[r2SCAN meta-GGA] amorphous InGaZnO4 (cooled at 270 K/ps), O atom (bonded to 2 In and 1 Ga at 2.01 to 2.23 Å), defect-free, quenched sample 6 (remark: such values missed their lab check; a learned potential made the glass): C_Q (e²qQ/h) of ¹⁷O = 1.54 MHz, quadrupole asymmetry parameter η = 0.59
[r2SCAN meta-GGA] amorphous In-Ga-Zn oxide (In:Ga:Zn = 3:1:2), O atom (bonded to 1 In and 2 Zn at 1.90 to 2.16 Å), defect-free, quenched sample 4 (remark: such values missed their lab check; a learned potential made the glass): C_Q (e²qQ/h) of ¹⁷O = 3.06 MHz, quadrupole asymmetry parameter η = 0.30
[HSE06 on r2SCAN geometries] a-InGaZnO (In:Ga:Zn = 1:1:2), O atom (bonded to 1 In and 2 Ga at 1.83 to 2.26 Å), pristine structure from quench run 2 (remark: such values missed their lab check; a learned potential made the glass): C_Q (e²qQ/h) of ¹⁷O = 5.76 MHz
[r2SCAN meta-GGA] amorphous Ga-Zn oxide (Ga:Zn = 1:2), O atom (bonded to 1 Ga and 3 Zn; 3.26 Å from the defect) at interstitial H (charge +1; as a hydroxyl; nearest metals Zn at 2.5 Å, Zn at 2.7 Å, Zn at 2.8 Å, Ga at 2.8 Å and Ga at 3.1 Å) (remark: such values missed their lab check; a learned potential made the glass; includes a lasting rearrangement of the glass): C_Q (e²qQ/h) of ¹⁷O = -2.23 MHz, quadrupole asymmetry parameter η = 0.32
[r2SCAN meta-GGA] a-InGaZnO (In:Ga:Zn = 2:1:1), O atom (bonded to 2 In and 2 Zn; 2.78 Å from the defect) at an O vacancy (charge +2; the missing O was bonded to 3 In; nearest metals In at 2.2 Å, In at 2.5 Å, Ga at 2.7 Å, Zn at 2.7 Å and Zn at 2.8 Å) (remark: such values missed their lab check; a learned potential made the glass; includes a lasting rearrangement of the glass): C_Q (e²qQ/h) of ¹⁷O = -2.88 MHz, quadrupole asymmetry parameter η = 0.52
[HSE06 on r2SCAN geometries] a-InGaZnO (In:Ga:Zn = 4:2:3), O atom (bonded to 2 In and 2 Ga; 2.77 Å from the defect) at an O vacancy holding one H (charge +1; as H on metal; the missing O was bonded to 3 In and 1 Zn; nearest metals In at 2.1 Å, In at 2.3 Å, Zn at 2.3 Å, In at 2.4 Å and Zn at 3.2 Å) (remark: such values missed their lab check; a learned potential made the glass): C_Q (e²qQ/h) of ¹⁷O = 2.08 MHz
[LAK on r2SCAN geometries] a-InGaZnO (In:Ga:Zn = 1:1:4), O atom (bonded to 1 Ga and 3 Zn; 3.27 Å from the defect) at an O vacancy (charge +2; the missing O was bonded to 1 In and 3 Zn; nearest metals Zn at 2.0 Å, Zn at 2.3 Å, In at 2.4 Å, Zn at 2.6 Å and Zn at 3.3 Å) (remark: such values missed their lab check; a learned potential made the glass; the sign means little, as η is near 1): C_Q (e²qQ/h) of ¹⁷O = -2.60 MHz
[r2SCAN meta-GGA] amorphous In-Zn oxide (In:Zn = 1:5), O atom (bonded to 2 In and 3 Zn; 3.76 Å from the defect) at interstitial H (charge +1; as a hydroxyl; nearest metals Zn at 2.4 Å, Zn at 2.5 Å, Zn at 2.5 Å, Zn at 2.6 Å and Zn at 2.7 Å) (remark: such values missed their lab check; a learned potential made the glass; includes a lasting rearrangement of the glass): C_Q (e²qQ/h) of ¹⁷O = -1.51 MHz, quadrupole asymmetry parameter η = 0.77
[r2SCAN meta-GGA] amorphous In-Ga-Zn oxide (In:Ga:Zn = 2:1:2), O atom (bonded to 2 In and 1 Ga; 1.52 Å from the defect) at interstitial H (charge +1; as a hydroxyl; nearest metals Ga at 2.3 Å, Ga at 2.3 Å, Zn at 2.7 Å, In at 2.8 Å and Zn at 3.0 Å) (remark: such values missed their lab check; a learned potential made the glass): C_Q (e²qQ/h) of ¹⁷O = 3.81 MHz, quadrupole asymmetry parameter η = 0.51
[r2SCAN with semicore states] amorphous In-Ga-Zn oxide (In:Ga:Zn = 1:3:2), O atom (bonded to 1 Ga and 2 Zn at 1.87 to 2.04 Å), defect-free, quenched sample 7 (remark: such values missed their lab check; a learned potential made the glass): C_Q (e²qQ/h) of ¹⁷O = 1.97 MHz
[r2SCAN with semicore states] a-InGaZnO (In:Ga:Zn = 10:1:1), O atom (bonded to 4 In at 2.10 to 2.43 Å), pristine structure from quench run 3 (remark: such values missed their lab check; a learned potential made the glass; the sign means little, as η is near 1): C_Q (e²qQ/h) of ¹⁷O = -2.62 MHz